Computed values

Q: What does optPBE-vdW give for the neutral point defect V_Ga in trigonal Ga2LaMgNi2 (P-3m1) (24-atom cell, from the pure elements) (remark: doubtful: it includes the strain energy of another functional's geometry)?
A: The E_f is 1.98 eV.

Q: What does r2SCAN give for the neutral point defect Ni_Fe (next to 4 Fe and 8 Ni) in monoclinic CrFe5Ni6 (C2/m) (24-atom cell, from the pure elements)?
A: The E_f is -0.10 eV.

Task: estimate the r2SCAN result for a neutral Mo-on-Ti antisite in TiTaMo2 (P4mm) (32-atom cell, from the pure elements).
Answer: E_f -0.39 eV

Q: What does LDA give for the neutral point defect V_Ga in trigonal Ga3Ge2O14Pb3Sb (P321) (46-atom cell, from the pure elements) (remark: doubtful: it includes the strain energy of another functional's geometry)?
A: The E_f is 9.24 eV.

Task: estimate the rVV10 result for a neutral Hf vacancy (site 3 of 4) in Hf2Se3Te (P3m1) (36-atom cell, from the pure elements) (remark: doubtful).
Answer: E_f 3.95 eV

Task: estimate the PBEsol result for the neutral point defect Si_Ge in tetragonal Ge2IrLaSi (I4mm) (25-atom cell, from the pure elements).
Answer: E_f -0.25 eV

Q: What does r²SCAN+rVV10 give for the neutral point defect V_Ge (next to 2 Ge and 2 Si) in rhombohedral GeSi (R3) (32-atom cell, Ge-rich)?
A: The E_f is 1.84 eV.

Q: What does r2SCAN give for a neutral Rh vacancy in ScRhNi4 (F-43m) (24-atom cell, from the pure elements)?
A: The E_f is 1.81 eV.

Q: What does rev-vdW-DF2 give for the neutral point defect V_Cd (site 4 of 5) in monoclinic Cd5PbS3Te3 (Cm) (36-atom cell, from the pure elements) (remark: doubtful: it includes the strain energy of another functional's geometry)?
A: The E_f is 1.82 eV.

Q: What does MACE-MPA-0 (machine-learned potential) give for the neutral point defect Ti_Si (next to 6 Mo) in hexagonal C2MoSiTi2 (P-6m2) (48-atom cell, from the pure elements)?
A: The E_f is 0.27 eV.

Task: estimate the PBEsol result for a neutral Pt vacancy in Nb3Mo3PtAl (R3) (32-atom cell, from the pure elements).
Answer: E_f 4.37 eV

Task: estimate the HSE06 result for the neutral point defect As_i in monoclinic Al5As7Ga2 (Cm) (42-atom cell, from the pure elements) (remark: doubtful: it includes the strain energy of another functional's geometry).
Answer: E_f 3.67 eV